[r2SCAN] triclinic Rh6Sn6SbS5 (P-1, #2), middle dopant pair: minimum Sb–Sb separation = 4.061 Å
[r2SCAN] Cr15Sb (Cm), middle pair: minimum Sb–Sb separation = 4.072 Å